Calculated properties

We ran PBEsol+SOC on CoCu2Ni3 in P3m1 and found that its magnetic moment is 0.52 μB per atom.